Simulation summary

## V_N near the Al0.25Ga0.75N/GaN(0001) interface, with the Al0.25Ga0.75N pseudomorphic, 1.6 Å deep in GaN from interface 1, the Ga-polar (0001) face of GaN in contact with Al0.25Ga0.75N, 4-fold Ga coordinated
HISS results
remark: one site in one model; the same calculation in HSE06 missed its lab check
Fermi level position above the GaN VBM where the stable charge state changes between +3 and +1: 0.89 eV
Fermi level position above the GaN VBM where the stable charge state changes between +1 and 0: 3.60 eV
Fermi level position above the GaN VBM where the stable charge state changes between 0 and -1: 3.66 eV

## an O vacancy near the interface of Al2O3 on GaN(0001), 3.2 Å into the amorphous Al2O3 from interface 2, the N face, (000-1), of GaN against Al2O3, at a site bonded to 3 Al
HSE06 hybrid DFT results
remark: one site in one model; the glass itself may hold the carrier; this method missed its lab check
Fermi level position above the GaN VBM where the stable charge state changes between +1 and 0: 3.13 eV
energy from the +1/0 defect transition level up to the GaN CBM: 0.08 eV
+1/0 trap level above the valence band edge of amorphous Al2O3: 4.24 eV
E_CBM(a-Al2O3) − ε(+1/0): 1.20 eV

## interstitial H near the interface of SiO2 on the polar faces of GaN, 2.2 Å into the GaN from interface 2, the N face, (000-1), of GaN against SiO2, bonded to 1 N at charge +1, bonded to 3 Ga at charge -1
r2SCAN meta-GGA results
remark: one site in one model; a metastable level in HSE06; the same calculation in HSE06 missed its lab check
Fermi level position above the GaN VBM where the stable charge state changes between 0 and -1: 1.16 eV

## dangling bond on an N atom bonded to three Ga, near Si3N4/polar-GaN interfaces, depth 1.0 Å in the GaN, N-polar (000-1) face against Si3N4, interface 2
HISS results
remark: one site in one model; the defect moves or rebonds away from this site; the same calculation in HSE06 failed its lab check on Si and SiC
Fermi level position above the GaN VBM where the stable charge state changes between +1 and -1: 1.68 eV

## a Ga dangling bond (backed by three N) with added Cl near the interface of Al2SiO5 on GaN(0001), 0.8 Å into the GaN from interface 1, the Ga face, (0001), of GaN against Al2SiO5
HISS results
remark: one site in one model; a metastable level in HSE06; a lower structure may be missing; the passivant also bonds to other atoms; includes a wider rearrangement of the stack; the same calculation in HSE06 missed its lab check
Fermi level position above the GaN VBM where the stable charge state changes between +2 and +1: 1.57 eV
Fermi level position above the GaN VBM where the stable charge state changes between +1 and 0: 0.44 eV

## an N vacancy near the interface of pseudomorphic Al0.5Ga0.5N on GaN(0001), 1.0 Å into the Al0.5Ga0.5N from interface 1, the Ga face, (0001), of GaN against Al0.5Ga0.5N, at a site bonded to 1 Al + 3 Ga
TASK results
remark: one site in one model; one charge is only metastable; the same calculation in HSE06 missed its lab check
Fermi level position above the GaN VBM where the stable charge state changes between +3 and +1: -0.05 eV
Fermi level position above the GaN VBM where the stable charge state changes between +2 and +1: -0.13 eV